Compound & Symmetry & Case & Theory & Remark & Result \\
\hline
fluorinated α-Al$_2$O$_3$(0001) slab with 15.3 nm⁻² bridging F & - & recoil ejection of F from the surface, kick 50° from the outward normal at a random open azimuth to the F atom, which has 2 F-Al bonds to the surface and is outermost, 1.37 nm² cell at 0 K, one trajectory after a recoil of 13.18 eV & r2SCAN molecular dynamics & - & rise in potential energy 67.16 fs into the simulation 9.74 eV \\
amorphous InGaZnO$_4$ with a low mass density of 5.53 g cm⁻³ & - & Zn atom (neighbours O at 1.93, 2.02, 2.02 and 2.27 Å; H at 1.88 Å; nearest metal Zn at 2.96 Å; 1.88 Å from the defect) at an O vacancy with one H 2.3 Å away (charge 0; as H on metal; the missing O was bonded to 1 Ga and 2 Zn; the metals nearest to the vacant site are Ga at 1.6 Å, Zn at 2.0 Å, Zn at 2.7 Å, Ga at 3.0 Å and Ga at 3.7 Å) & HSE06 on r2SCAN geometries & not checked against measurements; a learned potential made the glass; the structure isn't a minimum in HSE06; it may ionize in a larger cell; the isotropic part lacks core polarization; this form is never the stable one in HSE06 & zinc-67 isotropic hyperfine constant 17.9 MHz; principal value of A(⁶⁷Zn) with the smallest magnitude 14.2 MHz; principal ⁶⁷Zn hyperfine coupling constant of intermediate magnitude 16.2 MHz; ⁶⁷Zn hyperfine tensor eigenvalue of greatest magnitude 23.3 MHz \\
α-cristobalite SiO$_2$(101) surface with 4.9 single silanol groups per nm² & - & band of the torsion of OH bonded to Si (mixed with the Si-O stretch of OH bonded to Hf and Si; one mode per cell) at the reacting site after the step O-HfCl2(OH)* + H2O → O-HfCl(OH)2* + HCl (earlier: HfCl4 binds at O-H and loses Cl as HCl, then H2O replaces the grafted group's Cl with OH, releasing HCl), 1.6 nm² cell & PBEsol & not checked against measurements; the product may have lower forms & IR intensity per cell with the field normal to the surface 12 km/mol \\
CH$_3$CH(CH$_3$)OH* → CH$_3$C(CH$_3$)OH* + H* on EtCp-precovered Mo(110) (2.3 EtCp/nm²) & - & 1.75 nm² cell & RPBE//rev-vdW-DF2 & the clean surface's cell may differ in width & transition-state destabilisation relative to the clean surface, both energies referenced to the gas (positive = less stable) 1.10 eV \\
freestanding (010)-oriented antipolar Pbca HfO$_2$ thin film with a thickness of 6 cation layers & - & indexed on a 10.0 × 5.2 × 5.0 Å cell, with 2 × (O replaced by NH) on each face per 50 Å² cell & r2SCAN+rVV10 & not checked against measurements; sensitive to the arrangement of H; the k-mesh can miss a band edge & electron affinity (EA) based on the bulk conduction band edge, averaged over the top and bottom surfaces 3.02 eV \\
amorphous In-Zn oxide (In:Zn = 5:1) & - & O atom (bonded to 3 In; to 4 In without the defect; 3.45 Å from the defect) at an O vacancy holding one H (charge +1; as H on metal; the missing O was bonded to 2 In and 1 Zn; nearest metals Zn at 1.9 Å, In at 2.2 Å, In at 2.5 Å, Zn at 3.2 Å and In at 3.2 Å) & r²SCAN & not checked against measurements; a learned potential made the glass; without the cell's charged background, about 0.2 eV higher per unit of positive charge; with the core hole its sign may differ & initial-state O 1s core-level binding energy shift relative to the O average in the defect-free film 0.26 eV; O 1s binding energy shift in the initial-state approximation, relative to the same atom without the defect -0.05 eV \\
carbon & #227 & Ge$_\text{C}$–V$_\text{C}$ pair, charge +1, spin 1/2, about C2h symmetry, nucleus: C with 4 C at 1.53 to 1.54 Å, 4.46 Å from the atom with the most spin, mean of 4 alike & PBEsol on HSE06 geometries & - & isotropic HFCC for ¹³C 2.51 MHz; dipolar part of the ¹³C hyperfine interaction, (A∥ − A$_{iso}$)/2 0.76 MHz; Voronoi spin population of the atom 0.005 electrons \\
reaction Si$_3$H$_8$* → SiH$_3$SiH$_2$SiH$_2$* + H* on Si-terminated tetragonal MoSi$_2$(112) precovered with 4.0 PF$_3$ per nm² & - & 1.24 nm² cell & r2SCAN+rVV10//rev-vdW-DF2 & the same calculation in rev-vdW-DF2 missed its lab check on clean surfaces' barriers; the layer has a lower arrangement that the search missed; the surface itself rearranges; counts from the reactant's rearranged layer; the top may be too high, as its layer is in a higher form than the reactant's; the search may have missed a lower arrangement of the layer & apparent activation energy relative to the gas-phase reactant -0.17 eV; transition-state destabilisation relative to the clean surface, both energies referenced to the gas (positive = less stable) 0.04 eV \\
aluminum nitride & - & Ca$_\text{Al}$–Sc$_\text{Al}$ pair, charge +1, spin 1, about Cs symmetry, nucleus: N with 4 Al at 1.86 to 1.91 Å, 2.79 Å from the atom with the most spin, mean of 2 alike & DD-PBE0 on HSE06 geometries & - & a$_{iso}$(¹⁴N) 2.13 MHz; dipolar hyperfine coupling T of ¹⁴N (A∥ = A$_{iso}$ + 2T) 1.78 MHz; e²Qq/h (¹⁴N) -0.11 MHz; Voronoi spin population of the atom 0.061 electrons \\
the reaction RuCp2* → Ru(Cp)* + (Cp)* on Ru(10-15) precovered with 1.8 (Cp) per nm² & - & 1.69 nm² cell & optB88-vdW//rev-vdW-DF2 & the same calculation in rev-vdW-DF2 missed its lab check on clean surfaces' barriers & apparent activation energy relative to the gas-phase reactant -2.36 eV \\
reaction AlH3(N(CH3)3)* → AlH3* + N(CH3)3* on Al-terminated Al3Ti(110) precovered with 17.1 Al per nm² & - & 1.4 nm² cell & harmonic transition-state theory on RPBE//rev-vdW-DF2 & may be too fast, as any rise to the separated fragments isn't counted & log10 k$_{fwd}$ (s⁻¹) at 200 °C 6.0; log10 k$_{fwd}$ (s⁻¹) at 300 °C 7.3; log10 k$_{fwd}$ (s⁻¹) at 400 °C 8.2; log10 of the reaction probability per incident gas molecule at 300 °C -9.4 \\
the reaction AlHCl* → AlCl* + H* on Al-terminated NiAl(100) & - & - & harmonic transition-state theory on r2SCAN+rVV10//rev-vdW-DF2 & the same calculation in rev-vdW-DF2 missed its lab check on barriers & log10 k$_{fwd}$ (s⁻¹) at 200 °C 8.7; log10 k$_{fwd}$ (s⁻¹) at 300 °C 9.5; log10 k$_{fwd}$ (s⁻¹) at 400 °C 10.0; log10 of the reverse rate constant in s⁻¹ at 300 °C, per site at unit coverages 7.1 \\
amorphous Ga-Zn oxide (Ga:Zn = 5:1) & - & O atom (neighbours Ga at 1.87 Å (which has 4 O), Ga at 1.88 Å (4 O), Zn at 1.93 Å (4 O); 2.53 Å from the defect) at an O vacancy (charge 0; the missing O was bonded to 2 Ga and 1 Zn; nearest metals Ga at 1.6 Å, Ga at 1.6 Å, Zn at 2.3 Å, Ga at 2.9 Å and Ga at 3.2 Å) & LAK with a full core hole on r2SCAN geometries & such values missed their lab check; a learned potential made the glass & shift in the O K-edge absorption threshold with respect to the same atom without the defect 0.11 eV; centre-of-gravity shift of the O K-edge absorption spectrum with respect to the same atom in the defect-free cell -0.09 eV \\
Ni(cyclo[CCHCHCHCH])(NO) adsorbed on Ni-terminated δ-Ni2Si(100) (axes b < a < c) precovered with 15.3 Si per nm² & - & 1.05 nm² cell & optB88-vdW//rev-vdW-DF2 & the same calculation in rev-vdW-DF2 missed its lab check on clean surfaces; the surface itself rearranges; an adsorbed state may be short-lived; an adsorbate's ring lies on the surface, and has nearly left its metal; it binds differently on the clean surface & change in adsorbate binding energy from the clean surface (positive = weakened, negative = strengthened) -1.01 eV \\
amorphous indium gallium zinc oxide with an atomic ratio of In:Ga:Zn = 2:3:1 & - & Ga atom (neighbours O at 1.84, 1.85 and 1.89 Å; H at 1.55 Å; nearest metal Ga at 3.00 Å; 1.55 Å from the defect) at an O vacancy holding two H (charge 0; as two H on metals; the missing O was bonded to 1 In and 2 Ga; nearest metals In at 1.9 Å, Ga at 2.0 Å, Ga at 2.5 Å, Ga at 3.2 Å and Ga at 3.6 Å) & r²SCAN & not checked against measurements; a learned potential made the glass; includes a lasting rearrangement of the glass; with the core hole its sign may differ & initial-state Ga 1s core-level binding energy shift relative to the Ga average in the defect-free film 0.21 eV; Ga 1s binding energy shift in the initial-state approximation, relative to the same atom without the defect 0.11 eV \\
TS3 of In-P bond oxidation by aqueous Br$_2$ in the In(OH)$_2$(H$_2$O)-PH$_2$ model cluster of InP & - & 3 further explicit waters, etchant at 1 mol/L, multistep oxidation; at this point: In-P breaks & ωB97M-V/SMD//B3LYP-D4 & - & Wiberg bond order (WBO) of the indium–phosphorus bond to the leaving group 0.14; partial charge on the central In from IAO population analysis 1.58 e; IAO charge on the leaving P 0.28 e \\